Computed values

When tetragonal Ag1 F1 Pb1 Se1 (P4/nmm) is calculated with r2SCAN meta-GGA, the calculated direct gap E_g,dir is 1.937 eV.